Calculated properties

## low-density non-crystalline InGaZnO₄ (mass density 5.24 g/cm³), Zn atom (bonded to 5 O; 3.77 Å from the defect) at interstitial H (charge +1; as a hydroxyl; nearest metals Zn at 2.5 Å, Zn at 2.6 Å, Zn at 2.6 Å, In at 2.7 Å and In at 3.2 Å)
r²SCAN results
remark: such values missed their lab check; a learned potential made the glass; includes a lasting rearrangement of the glass
C_Q(⁶⁷Zn): 18.1 MHz
EFG tensor asymmetry: 0.16